Simulation summary

| Crystal | Symmetry | Case | Functional | Remark | Result |
|---|---|---|---|---|---|
| rutile germania | - | vacancy–Ga complex (VO–GaGe), charge 0, spin 1/2, about Cs symmetry, nucleus: O with 3 Ge at 1.85 to 1.94 Å, 3.32 Å from the atom with the most spin, mean of 2 alike | DD-PBE0 on HSE06 geometries | this charge is never the stable one | isotropic part of the ¹⁷O hyperfine tensor -17.5 MHz; anisotropic part b of the ¹⁷O hyperfine interaction (A∥ = a_iso + 2b) -3.05 MHz; ¹⁷O CQ 7.56 MHz; Voronoi atomic spin population ρ 0.025 electrons |
| baddeleyite-type hafnia | - | Nb–Mg complex (NbHf–MgHf), charge -2, spin 1/2, about C1 symmetry, nucleus: O with 1 Nb at 2.04 Å and 2 Hf at 2.04 to 2.14 Å, 2.04 Å from the atom with the most spin | PBEsol on HSE06 geometries | - | isotropic part of the ¹⁷O hyperfine tensor 3.57 MHz; anisotropic part b of the ¹⁷O hyperfine interaction (A∥ = a_iso + 2b) -3.28 MHz; ¹⁷O CQ -1.28 MHz; Voronoi atomic spin population ρ 0.032 electrons |
| rutile titania | - | Tc at the Ti position (TcTi), charge 0, spin 3/2, about D2h symmetry, nucleus: O with 2 Ti at 1.94 to 1.96 Å and 1 Tc at 1.99 Å, 1.99 Å from the atom with the most spin, mean of 4 alike | PBEsol on HSE06 geometries | - | isotropic part of the ¹⁷O hyperfine tensor 0.70 MHz; anisotropic part b of the ¹⁷O hyperfine interaction (A∥ = a_iso + 2b) 2.45 MHz; Voronoi atomic spin population ρ 0.099 electrons |
| monoclinic ZrO2 | P21/c | Al on Zr's site next to N on O's site, charge +3, spin 1/2, on the O site with 3 Zr at a mean 2.09 Å, about C1 symmetry, nucleus: O with 1 N at 1.30 Å and 2 Zr at 2.18 to 2.40 Å, 1.3 Å from the atom with the most spin | hybrid DFT (HSE06) | - | isotropic part of the ¹⁷O hyperfine tensor -24.9 MHz; anisotropic part b of the ¹⁷O hyperfine interaction (A∥ = a_iso + 2b) -42.3 MHz; ¹⁷O CQ -11.6 MHz; asymmetry parameter η 0.50; Voronoi atomic spin population ρ 0.236 electrons; local s-channel spin population (PAW-sphere projection) 0.004 electrons |
| HfSiO4 | I41/amd | B on Si's site next to Y on Hf's site, charge -1, spin 1/2, about Cs symmetry, nucleus: O with 1 Si at 1.63 Å and 2 Hf at 2.12 to 2.24 Å, 4.56 Å from the atom with the most spin, mean of 2 alike | PBEsol on HSE06 geometries | - | isotropic part of the ¹⁷O hyperfine tensor -1.99 MHz; anisotropic part b of the ¹⁷O hyperfine interaction (A∥ = a_iso + 2b) -3.65 MHz; Voronoi atomic spin population ρ 0.022 electrons |
| HZO (HfZrO4) | Pc, no. 7 | W–C complex (WHf–CO), polar orthorhombic phase, Hf and Zr in alternate (001) planes, charge -1, spin 1/2, on the O site with 1 Hf and 2 Zr at a mean 2.11 Å, about C1 symmetry, nucleus: O with 1 Hf at 2.04 Å, 1 W at 2.09 Å and 1 Zr at 2.11 Å, 2.09 Å from the atom with the most spin | hybrid DFT (HSE06) | - | isotropic part of the ¹⁷O hyperfine tensor -1.40 MHz; anisotropic part b of the ¹⁷O hyperfine interaction (A∥ = a_iso + 2b) -5.23 MHz; ¹⁷O CQ -2.40 MHz; asymmetry parameter η 0.84; Voronoi atomic spin population ρ 0.051 electrons; p-projected spin magnetization within the atom's PAW sphere 0.016 electrons |
| α-quartz SiO2 | P3221 | Re on Si's site, charge +2, spin 1/2, about C2 symmetry, nucleus: O with 1 Si at 1.73 Å and 1 Re at 1.77 Å, 1.77 Å from the atom with the most spin, mean of 2 alike | PBEsol on HSE06 geometries | - | isotropic part of the ¹⁷O hyperfine tensor -2.30 MHz; anisotropic part b of the ¹⁷O hyperfine interaction (A∥ = a_iso + 2b) -17.0 MHz; ¹⁷O CQ -4.12 MHz; Voronoi atomic spin population ρ 0.101 electrons |
| A-type lanthana | - | H–Zr complex (H_i–Zr_La), charge +1, spin 1/2, about C1 symmetry, nucleus: O with 1 H at 1.02 Å and 5 La at 2.47 to 2.94 Å, 1.02 Å from the atom with the most spin | DD-PBE0 on HSE06 geometries | this charge is never the stable one | isotropic part of the ¹⁷O hyperfine tensor -114 MHz; anisotropic part b of the ¹⁷O hyperfine interaction (A∥ = a_iso + 2b) -16.7 MHz; ¹⁷O CQ -6.04 MHz; Voronoi atomic spin population ρ 0.102 electrons |
| beta-gallium(III) oxide | C2/m, no. 12 | Mg–Al complex (MgGa–AlGa), charge +1, spin 1, on the Ga site with 6 O at a mean 2.00 Å and the Ga site with 6 O at a mean 2.00 Å, about C1 symmetry, nucleus: O with 2 Ga at 1.92 to 2.11 Å and 1 Mg at 2.14 Å, with the most spin | r2SCAN on HSE06 geometries | in a test radical the isotropic part was over 25% off the all-electron value | isotropic part of the ¹⁷O hyperfine tensor -46.8 MHz; anisotropic part b of the ¹⁷O hyperfine interaction (A∥ = a_iso + 2b) -56.6 MHz |
| magnesia (MgO) | Fm-3m, no. 225 | Ti at the Mg position (TiMg), charge 0, spin 1, about C2h symmetry, nucleus: O with 5 Mg at 2.07 to 2.12 Å and 1 Ti at 2.14 Å, 2.14 Å from the atom with the most spin, mean of 4 alike | PBEsol on HSE06 geometries | - | isotropic part of the ¹⁷O hyperfine tensor 1.62 MHz; anisotropic part b of the ¹⁷O hyperfine interaction (A∥ = a_iso + 2b) -2.10 MHz; ¹⁷O CQ 0.64 MHz; Voronoi atomic spin population ρ 0.036 electrons |
| zircon-type ZrSiO4 | - | P at the Si position (PSi), charge -2, spin 1/2, about C1 symmetry, nucleus: O with 1 P at 1.66 Å and 2 Zr at 2.10 to 2.22 Å, 1.66 Å from the atom with the most spin | DD-PBE0 on HSE06 geometries | this charge is never the stable one | isotropic part of the ¹⁷O hyperfine tensor -56.6 MHz; anisotropic part b of the ¹⁷O hyperfine interaction (A∥ = a_iso + 2b) -15.3 MHz; ¹⁷O CQ -3.14 MHz; Voronoi atomic spin population ρ 0.102 electrons |
| IGZO (InGaZnO4) | P2/m, no. 10 | W–Li complex (WIn–LiZn), Ga and Zn ordered in rows, charge +1, spin 1/2, on the In site with 6 O at a mean 2.19 Å, about C1 symmetry, nucleus: O with 1 W at 2.04 Å, 1 Zn at 2.05 Å and 2 In at 2.19 to 2.24 Å, 2.04 Å from the atom with the most spin | DD-PBE0 on HSE06 geometries | sensitive to the k-mesh | isotropic part of the ¹⁷O hyperfine tensor -5.06 MHz; anisotropic part b of the ¹⁷O hyperfine interaction (A∥ = a_iso + 2b) -4.89 MHz; ¹⁷O CQ -1.12 MHz; Voronoi atomic spin population ρ 0.043 electrons |